DFT results

crystal; space group; system; functional; ionization potential [eV]
trigonal BN(0001) surface; No. 151; -; r²SCAN+D4; 5.95
cubic PbF2(111) surface; No. 225; -; r²SCAN; 6.69
CaUO4; R-3m; (01-12) surface; r²SCAN; 6.80
cubic Ba3WO6(210) surface; No. 225; -; r²SCAN; 4.34
monoclinic CsTlF2(10-1) surface; No. 11; -; r²SCAN+rVV10; 4.96
monoclinic KSiHS(001) surface; No. 11; -; r²SCAN+rVV10; 3.86
monoclinic CsSiHSe(100) surface; No. 12; -; r²SCAN+rVV10; 3.39
pyrite-type PtP2; Pa-3; (100) surface; r²SCAN+rVV10; 5.64
orthorhombic Ba2PdO3(001) surface; No. 71; -; r²SCAN; 2.38
monoclinic Na2CoIrS4(111) surface; No. 10; without spin polarization; r²SCAN+rVV10; 4.47
monoclinic RhB3S3(010) surface; No. 8; -; r²SCAN; 5.15
orthorhombic Tl2MgS2(010) surface; No. 72; -; r²SCAN+rVV10; 4.91
trigonal CeN2H2(0001) surface; No. 164; -; r²SCAN+rVV10; 4.29
trigonal Li2SrO2(0001) surface; No. 164; -; r²SCAN; 4.51
CdZnSe2; P-4m2; (001) surface; r²SCAN+rVV10; 6.22
tetragonal BaBe2N2(001) surface; No. 140; -; r²SCAN+rVV10; 1.29
orthorhombic IrPS(010) surface; No. 29; -; r²SCAN; 5.68
wurtzite BP(11-20) surface; -; -; r²SCAN; 5.59
monoclinic ZrSeS(10-1) surface; No. 10; -; r²SCAN+rVV10; 6.26
calcite-type InBO3(10-14) surface; No. 167; -; r²SCAN+rVV10; 7.14
cubic perovskite SrHfS3(110) surface; -; -; r²SCAN; 5.91
PbGeS2; P21; (001) surface; r²SCAN+rVV10; 4.53
monoclinic SnCl4(100) surface; No. 14; -; r²SCAN+rVV10; 8.05
tetragonal CaHI(001) surface; No. 129; -; r²SCAN+rVV10; 6.69